We ran r²SCAN on magnesium replacing silver (MgAg) in FrAg2CuSe2 in C2/m, No. 12 (1 out of 8) and found that its a is 9.497 angstrom, its unit-cell parameter b is 5.978 angstrom, its c-axis lattice parameter is 7.196 angstrom, its average distance from the impurity site to the 6 nearest atoms is 2.784 angstrom and its relative variation of the volume per atom is 1.122 %. When selenium replacing oxygen (SeO) in Cu2CdO4 in I41/a, No. 88 (x_Se = 6.25%) is calculated with HSE06, the a is 5.824 angstrom, the c-axis lattice parameter is 9.393 angstrom, the average distance from the impurity site to the 2 nearest atoms is 2.219 angstrom and the relative variation of the volume per atom is 6.279 %. When lithium replacing gallium (LiGa) in Cu7GaSi2 in I4/mmm, No. 139 (1 out of 5) is calculated with r²SCAN, the a is 3.979 angstrom, the c-axis lattice parameter is 16.55 angstrom, the average distance from the impurity site to the 12 nearest atoms is 2.651 angstrom and the relative variation of the volume per atom is -0.185 %. We ran r²SCAN on In4N2PAs in Pmm2, No. 25 and found that its a is 3.889 angstrom, its unit-cell parameter b is 7.792 angstrom and its c-axis lattice parameter is 5.479 angstrom. When cadmium replacing mercury (CdHg) in NiHgF6 in R-3, No. 148 (1 out of 4) is calculated with r²SCAN, the a is 4.974 angstrom, the c-axis lattice parameter is 13.94 angstrom, the average distance from the impurity site to the 6 nearest atoms is 2.247 angstrom and the relative variation of the volume per atom is -0.679 %. When BaScSi in P4/nmm, No. 129 is calculated with r²SCAN, the a is 4.850 angstrom and the c-axis lattice parameter is 7.446 angstrom. We ran r²SCAN on BaSrZnAl in R3m, No. 160 and found that its a is 4.525 angstrom and its c-axis lattice parameter is 26.14 angstrom. We ran r²SCAN on germanium replacing tin (GeSn) (site 3 of 3) in Ca2Ag3AlSn4 in C222, No. 21 (1 out of 12) and found that its a is 6.222 angstrom, its unit-cell parameter b is 6.260 angstrom, its c-axis lattice parameter is 12.24 angstrom, its average distance from the impurity site to the 5 nearest atoms is 2.615 angstrom and its relative variation of the volume per atom is -1.423 %. We ran r²SCAN on Hf3Ge2 in P4/mbm and found that its a is 7.116 angstrom and its c-axis lattice parameter is 3.701 angstrom. When it is measured, a = 7.06, c = 3.72 Å (U3Si2 type). We ran r²SCAN on Pd substituting for Cu in Pt2CuS4 in P2/m (1 in 4) and found that its a is 6.220 angstrom, its unit-cell parameter b is 6.963 angstrom, its c-axis lattice parameter is 6.443 angstrom, its average distance from the impurity site to the 4 nearest atoms is 2.368 angstrom and its relative variation of the volume per atom is 0.834 %. When lithium replacing cobalt (Li_{Co}) in V3Co in Pm-3n, No. 223 (1 out of 8) is calculated with r²SCAN, the a is 4.626 angstrom, the average distance from the impurity site to the 12 nearest atoms is 2.624 angstrom and the relative variation of the volume per atom is 0.668 %. We ran GGA-PBEsol on scandium replacing strontium (ScSr) in SrSiO3 in Pm-3m, No. 221 (1 out of 8) and found that its a is 3.655 angstrom, its average distance from the impurity site to the 12 nearest atoms is 2.545 angstrom and its relative variation of the volume per atom is 0.235 %.